crystal, system, method, remark, result
the 180° domain wall on (10-10) in wurtzite CdSe, "the zigzag inversion boundary IDB*, at -3% biaxial strain across the polar axis", r2SCAN+rVV10, not checked against measurements; the cell's two walls may interact, "γDW 132.8 mJ/m²; ΔE‡ for a one-step displacement of the whole domain wall, per wall area 236.3 mJ/m²"
substitutional nitrogen impurity (N_O) in amorphous In-Ga-Zn-O of composition In:Ga:Zn = 4:1:1, "at an O site originally bonded to In at 2.05 Å, In at 2.18 Å, In at 2.26 Å, In at 2.46 Å, Fermi level at the conduction band minimum, against ½N2 and ½O2", HISS, "a learned potential made the glass; not checked against measurements, and a related check on crystals missed; one site in one model", formation energy in charge state +1 5.94 eV; formation energy in charge state -1 4.27 eV